## MgCdZnO3 (P3m1), -0.75% uniaxial strain along [1-100]
r2SCAN results
calculated smallest direct gap: 0.977 eV